When the P_Hf defect in monoclinic HfO2 (total magnetic moment 0 μB for q = +1 and 1 μB for q = 0, metastable configuration at q = +1) is calculated with r2SCAN (remark: one charge is never the lowest (negative U); the host also self-traps holes; such energies were too low in their lab check), the vertical emission energy for radiative capture of a hole by the defect in charge state 0 is 0.06 eV.